Calculated properties

Within DFT-r2SCAN, Ti2Pd3In2 in #166 is found to have an Im ε_inter at ħω = 3 eV of 17 and an Im ε_inter at ħω = 5 eV of 8.1.
Sr3Cu2Sb4 in #12 was studied in r²SCAN+rVV10, where its Im ε_inter at ħω = 0.5 eV equals 26, its Im ε_inter at ħω = 0.75 eV equals 29, its Im ε_inter at ħω = 1 eV equals 32, its Im ε_inter at ħω = 1.25 eV equals 27, its Im ε_inter at ħω = 1.5 eV equals 18 and its Im ε_inter at ħω = 2 eV equals 14.
Within DFT-r2SCAN, W3Ru in #223 is found to have an Im ε_inter at ħω = 3 eV of 24 and an Im ε_inter at ħω = 5 eV of 12.
YSc5Ni6 in #65 was studied in DFT-r2SCAN, where its Im ε_inter at ħω = 3 eV equals 12 and its Im ε_inter at ħω = 5 eV equals 10.
Within DFT-r2SCAN, TiTaCo2 in Fm-3m is found to have an Im ε_inter at ħω = 3 eV of 23 and an Im ε_inter at ħω = 5 eV of 13.
NbPd2Pt in #59 was studied in DFT-r2SCAN, where its Im ε_inter at ħω = 0.5 eV equals 48, its Im ε_inter at ħω = 0.75 eV equals 31, its Im ε_inter at ħω = 1 eV equals 25, its Im ε_inter at ħω = 1.25 eV equals 31, its Im ε_inter at ħω = 1.5 eV equals 31 and its Im ε_inter at ħω = 2 eV equals 29.
ScZnSb2 in #8 was studied in DFT-r2SCAN, where its Im ε_inter at ħω = 0.5 eV equals 47, its Im ε_inter at ħω = 0.75 eV equals 37, its Im ε_inter at ħω = 1 eV equals 31, its Im ε_inter at ħω = 1.25 eV equals 26, its Im ε_inter at ħω = 1.5 eV equals 22 and its Im ε_inter at ħω = 2 eV equals 22.
ScAu4Zn6 in P-6m2 was studied in DFT-r2SCAN, where its Im ε_inter at ħω = 3 eV equals 9.6 and its Im ε_inter at ħω = 5 eV equals 4.0.